DFT results

At the r²SCAN level, the N_O defect in a-In-Ga-O (In/Ga = 1/1) (on a threefold O site with Ga (1.88, 1.90 Å) and In (2.18 Å) neighbors in the defect-free host, Fermi energy at the conduction band edge, with respect to ½N<sub>2</sub> and ½O<sub>2</sub>) (remark: a learned potential made the glass; not checked against measurements, and a related check on crystals missed; a single hole may be bound too weakly; one site in one model; may include the glass's own relaxation) shows an E^f (q = 0) of 4.52 eV.
At the ωB97M-V/SMD//B3LYP-D4 level, Ti-O bond breaking by H2O in the water-solvated Ti(OH)<sub>2</sub>F-OTi(OH)<sub>3</sub> cluster model of TiO<sub>2</sub> (pure-water hydrolysis, 3 explicit water molecules added) (remark: this method missed its lab check; the metal has fewer neighbors than in many solids, so may react far more easily than its film; the metal may hold too few waters; ωB97M-V's barriers on metals are below measured ones; forms with a further bridge, which can be much lower, were left out) shows an activation free energy at 25 °C (largest rise from the reactants or any earlier minimum) of 41.9 kJ/mol and a log10 of the reaction rate per bond in 1/s from the Eyring equation for pure water at 25 °C of 5.5.
At the ωB97M-V//r²SCAN+rVV10 level, the reaction N-H* + PH2(tBu) → N-PH(tBu)* + H2 (PH2(tBu) = (tert-butyl)phosphine) on NH<sub>2</sub>/NH-terminated amorphous Si<sub>3</sub>N<sub>4</sub> (4.3 NH<sub>2</sub>/nm², 4.3 NH/nm²) (lateral cell area: 1.16 nm²) (remark: r2SCAN+rVV10 missed its lab check on barriers; its edge-sharing tetrahedra may be unusually reactive; one patch of a glass that a learned potential made; the slab has a lower form) shows an activation barrier from the adsorbed state of 2.47 eV and an energy of the transition state with respect to the separated reactants of 1.89 eV.
According to transition-state theory on optB88-vdW//r²SCAN+rVV10, the reaction [C4H10N]* + MoO2Cl2 → Cl* + [C4H10N]MoO2Cl* at a full inhibitor layer of butylamine (bound by BuNH2 → C4H10N* + ½ H2; 5.6 per nm²) on clean TiN (100) facet (supercell area 1.78 nm², p<sub>gas</sub> = 10 Pa) (remark: not checked against measurements; from a constrained structure, not a true saddle; the top may be a constrained point on the way into the layer; with estimated vibrations) has an activation energy for reaction out of the adsorbed state from the Arrhenius equation at 400 °C of 0.52 eV, a log10 of the surface reaction rate constant relative to the adsorbed state, k in s⁻¹, T = 400 °C of 8.3, a lg(k<sub>rev</sub>/s⁻¹), T = 400 °C of -9.3 and a log10 of the reactive uptake coefficient at 400 °C of -4.0.
According to r²SCAN, a free-standing (010) slab, 1.09 nm thick, of TiSi (titanium monosilicide) in Pnma ([100] transport, 6 ML slab, 300 K) (remark: not checked against measurements) has a ballistic conductance per unit width of 3.35 G₀/nm, a ballistic electrical conductance divided by cross-section area of 0.238 ×10¹⁵ S/m², a ballistic conductance per unit area normalised by its bulk value of 0.998 and a conductivity relative to bulk at the same constant relaxation time of 0.470.
According to LAK on r²SCAN geometries, an O atom (neighbours Ga at 1.92 Å (which has 4 O), Ga at 1.92 Å (3 O), In at 2.39 Å (7 O), In at 2.44 Å (6 O); 3.07 Å from the defect) at an O vacancy (charge +1; the missing O was bonded to 2 In and 1 Ga; nearest metals Ga at 1.8 Å, In at 2.5 Å, In at 2.6 Å, Ga at 2.9 Å and In at 3.6 Å) in amorphous In-Ga mixed oxide with a molar In-to-Ga ratio of 3:1 (remark: a learned potential made the glass; it may ionize in a larger cell; this form is never the stable one in HSE06) has a s contribution to the local spin moment in the PAW sphere of 0.005 electrons and a p-projected spin density integrated over the atomic PAW sphere of 0.055 electrons.
According to PBE0-D3(BJ) on r²SCAN+rVV10 geometries, the reaction Si-O + H2O → Si-OH + H-O of one molecule with one Si-O bond in amorphous Si2N2O (mean over 3 typical bonds) (remark: the same calculation in r2SCAN+rVV10 missed its lab check on reaction energies; a learned potential made the glass; at some sites the attacked bond doesn't fully break) has a product-state energy with the free molecule plus empty glass as the zero of energy (negative = more stable) of 1.35 eV.
At the GGA-PBEsol level, the migration of a lattice Al atom into a neighboring V_Al site in NiAl<sub>3</sub> in Pnma (2.78 Å hop from Al Wyckoff site 4c to Al Wyckoff site 8d, fractional displacement (0.16, 0.19, 0.45)) (remark: not checked against measurements) shows a forward hop barrier of 0.50 eV and a reverse barrier height E<sub>b</sub>(reverse) of 0.52 eV.